{"formula": "Ca₆MnO₈", "sg": "Fm3̄m", "case": "600 K", "xc": "r2SCAN+U", "frequency at 50% cumulative lattice thermal conductivity for 100 nm grains [cm⁻¹]": 106, "frequency at 90% cumulative lattice thermal conductivity for 100 nm grains [cm⁻¹]": 279}
{"formula": "Mn2TiO6", "sg": "P-31m", "case": "at 600 K", "xc": "r2SCAN+U", "frequency at 50% cumulative lattice thermal conductivity for 100 nm grains [cm⁻¹]": 147, "frequency at 90% cumulative lattice thermal conductivity for 100 nm grains [cm⁻¹]": 381}
{"formula": "AsInTe₃", "sg": "P2₁/m", "case": "300 K", "xc": "r2SCAN+rVV10", "frequency at 50% cumulative lattice thermal conductivity for 100 nm grains [cm⁻¹]": 32, "frequency at 90% cumulative lattice thermal conductivity for 100 nm grains [cm⁻¹]": 90}
{"formula": "Sr₂Si₂O₅(OH)₂·H₂O", "sg": "Fdd2", "case": "300 K", "xc": "r2SCAN meta-GGA", "frequency at 50% cumulative lattice thermal conductivity for 100 nm grains [cm⁻¹]": 62, "frequency at 90% cumulative lattice thermal conductivity for 100 nm grains [cm⁻¹]": 188}
{"formula": "Ac₂NiO₄", "sg": "I4/mmm", "case": "300 K", "xc": "r2SCAN+U", "frequency at 50% cumulative lattice thermal conductivity for 100 nm grains [cm⁻¹]": 82, "frequency at 90% cumulative lattice thermal conductivity for 100 nm grains [cm⁻¹]": 365}
{"formula": "NiO₈P₂V", "sg": "P2₁/m", "case": "300 K", "xc": "r2SCAN+U", "frequency at 50% cumulative lattice thermal conductivity for 100 nm grains [cm⁻¹]": 95, "frequency at 90% cumulative lattice thermal conductivity for 100 nm grains [cm⁻¹]": 207}
{"formula": "Ag₂F₈Mg", "sg": "P2₁/c", "case": "300 K", "xc": "r2SCAN meta-GGA", "frequency at 50% cumulative lattice thermal conductivity for 100 nm grains [cm⁻¹]": 52, "frequency at 90% cumulative lattice thermal conductivity for 100 nm grains [cm⁻¹]": 195}
{"formula": "FeS₆Ta₂", "sg": "Cm", "case": "600 K", "xc": "r2SCAN+rVV10", "frequency at 50% cumulative lattice thermal conductivity for 100 nm grains [cm⁻¹]": 63, "frequency at 90% cumulative lattice thermal conductivity for 100 nm grains [cm⁻¹]": 136}
{"formula": "Al₂CaS₂Se₂", "sg": "Cccm", "case": "600 K", "xc": "r2SCAN meta-GGA", "frequency at 50% cumulative lattice thermal conductivity for 100 nm grains [cm⁻¹]": 67, "frequency at 90% cumulative lattice thermal conductivity for 100 nm grains [cm⁻¹]": 400}
{"formula": "DyNaNiO₆W", "sg": "P2₁", "case": "600 K", "xc": "r2SCAN+U", "frequency at 50% cumulative lattice thermal conductivity for 100 nm grains [cm⁻¹]": 57, "frequency at 90% cumulative lattice thermal conductivity for 100 nm grains [cm⁻¹]": 206}
{"formula": "TaRhGe", "sg": "F-43m", "case": "at 600 K", "xc": "r2SCAN meta-GGA", "frequency at 50% cumulative lattice thermal conductivity for 100 nm grains [cm⁻¹]": 98, "frequency at 90% cumulative lattice thermal conductivity for 100 nm grains [cm⁻¹]": 175}
{"formula": "Al₄BaO₇", "sg": "Pmn2₁", "case": "600 K", "xc": "r2SCAN meta-GGA", "frequency at 50% cumulative lattice thermal conductivity for 100 nm grains [cm⁻¹]": 280, "frequency at 90% cumulative lattice thermal conductivity for 100 nm grains [cm⁻¹]": 592}
{"formula": "BaNiP2O7", "sg": "P-1", "case": "at 300 K", "xc": "r2SCAN+U", "frequency at 50% cumulative lattice thermal conductivity for 100 nm grains [cm⁻¹]": 60, "frequency at 90% cumulative lattice thermal conductivity for 100 nm grains [cm⁻¹]": 207}
{"formula": "F₂OSeSm₂", "sg": "P6₃/m", "case": "600 K", "xc": "r2SCAN meta-GGA", "frequency at 50% cumulative lattice thermal conductivity for 100 nm grains [cm⁻¹]": 61, "frequency at 90% cumulative lattice thermal conductivity for 100 nm grains [cm⁻¹]": 144}
{"formula": "Ba4Nb2WO12", "sg": "R3m", "case": "at 600 K", "xc": "r2SCAN meta-GGA", "frequency at 50% cumulative lattice thermal conductivity for 100 nm grains [cm⁻¹]": 58, "frequency at 90% cumulative lattice thermal conductivity for 100 nm grains [cm⁻¹]": 324}
{"formula": "CsNbO₃", "sg": "P2₁/c", "case": "600 K", "xc": "r2SCAN meta-GGA", "frequency at 50% cumulative lattice thermal conductivity for 100 nm grains [cm⁻¹]": 64, "frequency at 90% cumulative lattice thermal conductivity for 100 nm grains [cm⁻¹]": 646}